BaSrSeTe (R3m)
functional: PET-OMat-S+D3(BJ) (machine-learned potential)
bulk modulus K: 37 GPa

Al2Au3Ca (P6/mmm)
functional: MS-PBEl
remark: doubtful
mean density of states in a window of roughly ±0.4 eV centred on E_F: 0.388 states/eV per atom